Simulation summary

| crystal | symmetry | case | theory | remark | result | observed |
|---|---|---|---|---|---|---|
| K2Li4Au3 | I4/mmm, no. 139 | - | DFT-r2SCAN | - | modulus of rigidity (G) 7 GPa; modulus of elasticity 19 GPa | - |
| BaPb2F6 | Immm, no. 71 | - | r2SCAN+U | - | compression modulus 71 GPa | - |
| BaGa4O7 | P312 | - | DFT-r2SCAN | - | modulus of rigidity (G) 71 GPa; modulus of elasticity 184 GPa | - |
| NaCaPt6Cu2B2 | P6/mmm, no. 191 | - | DFT-r2SCAN | - | D_calc 12.34 g/cc; ΔE vs. competing phases 9 meV/atom; cohesive energy (E_coh) 5.32 eV/atom; DOS(E_F) 0.28 per eV per atom | - |
| VNi12CuZn2 | P4/mmm, no. 123 | (001) surface | DFT-r2SCAN | - | surface energy per unit area 2.42 J/m² | - |
| ordered Ga0.25Al0.75Sb | P-43m, no. 215 | (310) surface | r2SCAN+rVV10 | - | surface energy per unit area 0.84 J/m² | - |
| GdSn2V8SbO28 | P-1, no. 2 | - | DFT-HSE06 | - | calculated band gap E_g 3.93 eV | - |
| Rb6Ta5V5O28 | Pm, no. 6 | - | DFT-r2SCAN | - | compression modulus 102 GPa | - |
| BaSrGeSi3 | Pnma | - | DFT-r2SCAN | - | modulus of rigidity (G) 24 GPa; modulus of elasticity 60 GPa | - |
| CrSn2O4(PO4)2 | P-1, no. 2 | - | r2SCAN+rVV10 | - | ΔH_f -2.08 eV/atom | - |
| Pb26NiS27 | R3m, no. 160 | - | r2SCANh | the magnetic order is undecided | maximum local magnetic moment 1.54 Bohr magnetons; μ_0M 0.02 T | - |
| RhPdAl2 | R-3m, no. 166 | (01-15) surface | DFT-r2SCAN | - | surface energy per unit area 1.71 J/m² | - |
| BaCaH4 | P21/m | - | DFT-r2SCAN | - | D_calc 3.33 g/cc; ΔE vs. competing phases 46 meV/atom; cohesive energy (E_coh) 2.85 eV/atom | - |
| AlSi23C23N | Pm, no. 6 | - | DFT-r2SCAN | - | magnetization M 0.00 μ_B/atom | - |
| Zr2Pt7Au | Amm2, no. 38 | (001) surface | RPBE | - | RPBE adsorption energy of H -0.26 eV; RPBE-calculated adsorption energy E_ads for OH 0.95 eV; RPBE adsorption energy of H relative to that of OH -1.21 eV | - |
| LiTcO4 | Cmcm, no. 63 | - | DFT-HSE06 | - | calculated band gap E_g 4.47 eV | - |
| ScMgHf14C8N8 | Pm, no. 6 | - | DFT-r2SCAN | - | magnetization M 0.00 μ_B/atom | - |
| CuMgTeSe3O10 | P-1 | - | r2SCAN+U+rVV10 | - | atomic volume 13.6 Å3/atom | - |
| NbO2 | Pna2_1, no. 33 | - | DFT-r2SCAN | - | D_calc 5.89 g/cc; ΔE vs. competing phases 14 meV/atom; cohesive energy (E_coh) 6.82 eV/atom | NbO2 (I41/a): density 5.9 g/cm³ (X-ray); NbO2 (tetragonal, I41/a): cohesive energy 6.9272 eV per atom (0 K) |
| Nd7CO10 | P-1, no. 2 | - | DFT-HSE06 | 4f levels left out | calculated band gap E_g 4.84 eV | - |
| Pt6Cu2Be | P-31m | (0001) surface | DFT-r2SCAN | - | vacuum work function 5.42 eV | - |
| TaS2Cl2 | Fddd | - | G0W0 from r2SCAN (with r2SCAN's spin-orbit coupling added) | - | calculated minimum direct band gap (G0W0+SOC) 2.84 eV; calculated offset of the smallest direct gap above the band gap in G0W0 with SOC 0.02 eV | - |
| Ta3W2Au2 | I4/mmm, no. 139 | (001) surface | DFT-r2SCAN | - | r2SCAN molecular adsorption energy of H2O -0.25 eV | - |
| Zn6Ga10Ge9N26 | P3 | - | DFT-HSE06 | - | calculated band gap E_g 2.98 eV | - |